{"formula": "Sc5Pd2Au", "sg": "I4/mcm", "case": "neutral Sc-on-Au antisite, 32-atom cell, from the pure elements", "xc": "r2SCAN+SOC", "remark": "doubtful: it includes the strain energy of another functional's geometry", "formation energy [eV]": 2.5}
{"formula": "barium indate", "sg": "C2/c", "case": "V_Ba^× defect (site 2 of 2), 36-atom simulation cell, with respect to the elemental phases", "xc": "DFT (LDA)", "remark": "doubtful: it includes the strain energy of another functional's geometry", "formation energy [eV]": 9.2}